Simulation summary

formula  space group  case  functional  remark  surface energy per unit area [J m-2]
Rh3InBi2  P-6c2, No. 188  (0001) surface plane  r2SCAN+rVV10  -  1.18
Co2AlSi2  P3m1, No. 156  (11-20) surface plane, without spin polarization  r2SCAN meta-GGA  -  1.93
Ti2Co2SnTe  I-42d, No. 122  (112) surface plane, without spin polarization  r2SCAN+rVV10  may be polar  2.05
Ca2GeSe3  Cm  (13-1) surface  r2SCAN+rVV10  -  0.45
LiBO2  Pnma, No. 62  (010) surface plane  r2SCAN+rVV10  -  0.41
ordered Ga0.75Al0.25N  Pmn21, No. 31  (120) surface plane  r2SCAN meta-GGA  -  2.05
PaRu3B  Pm-3m, No. 221  (221) surface plane  r2SCAN meta-GGA  -  2.69
PON  Cc  (100) surface  r2SCAN meta-GGA  -  1.29
TlPb2InSe4  C2/m  (001) surface  r2SCAN meta-GGA  -  0.17
NaSr3Ta4O12  Im-3, No. 204  (100) surface plane  r2SCAN meta-GGA  -  1.26
LaLu2Si6N11  P4bm, No. 100  (001) surface plane  r2SCAN meta-GGA  may be polar  2.11
TlAgTe  Pnma, No. 62  (201) surface plane  r2SCAN+rVV10  -  0.41